| Crystal | Symmetry | Method | Calculated least direct gap [eV] |
|---|---|---|---|
| TiY₄F₁₆ | No. 4 | r2SCAN+rVV10 | 5.25 |
| MgTa2O5 | Cmc21 | r2SCAN | 0.92 |
| Fe₂NiSiO₆ | No. 12 | r2SCAN+U | 1.24 |
| NiBe₄O₅ | No. 31 | r2SCAN | 2.23 |